When ordered Zr0.8Ti0.2In(110) surface [P4/mmm] (6.5 Å film) is calculated with HSE06, the WF is 3.99 eV.
We ran PBEsol on the (001) surface of LaPb [I41/amd] (22.1 Å film) and found that its WF is 2.99 eV.